## Ti4V in I4/m
AM05 results
theoretical VBM–CBM gap: 0.00 eV